Simulation summary

NpSi3 in P4/mmm, Ta substituting for Np, 1 in 8 by r²SCAN => substitution energy 2.66 eV
tetragonal intermetallic Zr5GaSn2 in I4/mcm, #140 by r2SCAN+SOC (remark: doubtful: it includes the strain energy of another functional's geometry) => E_form -0.65 eV atom⁻¹
Lu2S2Te in Immm by HSE06 => calculated widest DOS gap near the Fermi level EF 2.466 eV, calculated highest occupied to lowest unoccupied eigenvalue gap 2.466 eV
rock-salt plutonium monoantimonide (001), film 12.3 angstroms in thickness by WC (remark: doubtful: it includes the strain energy of another functional's geometry) => surface energy σ 0.73 J/m^2
tetragonal intermetallic Zr2Cu2Zn in P4/mbm, #127 by LDA => D(E) averaged from about 0.4 eV below to about 0.4 eV above EF 0.937 states/eV per atom
rhombohedral cesium potassium zinc antimonide (Cs2K2ZnSb2) in R-3m, #166, neutral Sb-on-Zn antisite defect (Sb(Zn)), 28-atom host supercell by r²SCAN => total spin moment ms of the cell 1 μ_B, highest spin magnetic moment among all atomic sites 0.205 μ_B
cubic Sr4Po3S in Pm-3m, #221 by SG4 => orientationally averaged electronic relative permittivity εr,∞ 6.688, n_avg (long-wavelength limit, mean over directions) 2.586, ne − no 0.000
Ga3PAs2 in Cmc21, (110) surface, 11.6 Å film by r²SCAN => surface energy σ 0.68 J/m^2
La2WMoC3 in Cm, (010) surface, 5.1 Å film by rev-vdW-DF2 => D(E) averaged from about 0.2 eV below to about 0.2 eV above EF 0.479 states/eV per atom
Ca2Pt3NiGe4 in C222, Sn substituting for Ge (site 2 of 3), 1 in 12 by PBEsol => substitution energy 0.25 eV
SrRh2SiAs in I4mm, (100) surface, 4.1 Å film by HSE06 (remark: doubtful: it includes the strain energy of another functional's geometry) => surface energy σ 1.29 J/m^2
tetragonal intermetallic MnRh4AuGa2 in P4/mmm, #123, Al-for-Ga substitution (Al(Ga)) (next to 4 Au and 8 Rh), on 1 of 8 sublattice sites by r²SCAN (remark: doubtful: it includes the strain energy of another functional's geometry) => substitution energy -0.67 eV
tetragonal calcium yttrium arsenide (CaY2As2) in P4/mbm, #127, (100) surface plane, film 11.6 angstroms in thickness by r2SCAN+SOC => D(E) averaged from about 0.2 eV below to about 0.2 eV above EF 0.330 states/eV per atom
orthorhombic intermetallic YScPd in Pnma, #62, Co-for-Pd substitution (Co(Pd)), on 1 of 8 sublattice sites by HSE06 => substitution energy 2.36 eV
AuCu5Ga2 in I4/mmm, neutral Ga-on-Cu antisite (next to 8 Cu and 4 Ga), 32-atom cell, from the pure elements by PET-OMAD-S (machine-learned potential) => formation enthalpy -0.02 eV
In3BiS2SeTe3 in Imm2 by SOGGA => D(E) averaged from about 0.4 eV below to about 0.4 eV above EF 0.407 states/eV per atom
triclinic Fe4As4Te3Se in P1, #1 by HSE06 => calculated band gap Eg 1.64 eV
tetragonal intermetallic CaLaBi6 in P4/mmm, #123, neutral Bi vacancy defect (Vac(Bi)) (next to 8 Bi, 2 Ca and 2 La), 32-atom supercell, referenced to the pure elements by HSE06 (remark: doubtful: it includes the strain energy of another functional's geometry) => formation enthalpy 0.43 eV
trigonal Ge2Si in P31m, #157 by B3PW91 => calculated widest DOS gap near the Fermi level EF 1.345 eV, calculated highest occupied to lowest unoccupied eigenvalue gap 1.345 eV
BaCuZn2 in R-3m, (11-20) surface, 4.3 Å film by WC => surface energy σ 1.09 J/m^2
rhombohedral vanadium palladium carbide (V2Pd2C) in R-3m, #166, (10-11) surface plane, film 7.3 angstroms in thickness by HSE06 => D(E) averaged from about 0.2 eV below to about 0.2 eV above EF 0.554 states/eV per atom
tetragonal intermetallic Mn2FeAl in P4mm, #99, Cr-for-Mn substitution (Cr(Mn)) (next to 4 Al and 8 Mn), on 1 of 16 sublattice sites by r²SCAN (remark: doubtful) => D(E) averaged from about 0.4 eV below to about 0.4 eV above EF 0.721 states/eV per atom, degree of spin polarisation around EF -38.10 %, total spin moment ms of the cell 8.275 μ_B, highest spin magnetic moment among all atomic sites 3.795 μ_B
tetragonal dihafnium silicide in I4/mcm, #140, Cd-for-Si substitution (Cd(Si)), 25% Cd substitution by N12 => D(E) averaged from about 0.4 eV below to about 0.4 eV above EF 0.733 states/eV per atom
In6Ga2PtO8 in Fm-3m, Tl substituting for In, 1 in 12 by HSE06 => calculated widest DOS gap near the Fermi level EF 1.420 eV, calculated highest occupied to lowest unoccupied eigenvalue gap 1.420 eV
MgZn2Te3 in C2221, (110) surface, 11.8 Å film by SevenNet-0 (machine-learned potential) => surface energy σ 0.34 J/m^2
monoclinic magnesium hafnium nitride (MgHf5N6) in C2/m, #12, (010) surface plane, film 9.5 angstroms in thickness by BEEF-vdW (remark: doubtful: it includes the strain energy of another functional's geometry) => surface energy σ 3.08 J/m^2
trigonal AlGeO3 (11-20) in P-31m, #162, film 7.3 angstroms in thickness by LDA => calculated minimum direct energy gap 2.623 eV
RbAlSe2 in C2/c by PET-MAD-S 1.6+D3(BJ) (machine-learned potential) => Debye temperature derived from elastic moduli 173.1 K
Hf2PdGe2 in P4/mbm, Al substituting for Ge, 1 in 12 by r²SCAN => substitution energy 0.08 eV
Zr2Ni2GeSb in I-42d, (110) surface, 6.3 Å film by PBEsol => surface energy σ 1.75 J/m^2
NiSn3 in P63/m by HSE03 => calculated band gap Eg 0.00 eV
tetragonal intermetallic Zr2CoZn in P4/mmm, #123, Mg-for-Zn substitution (Mg(Zn)), on 1 of 8 sublattice sites by PBEsol => D(E) averaged from about 0.4 eV below to about 0.4 eV above EF 0.793 states/eV per atom, total spin moment ms of the cell 0.001 μ_B, highest spin magnetic moment among all atomic sites 0.926 μ_B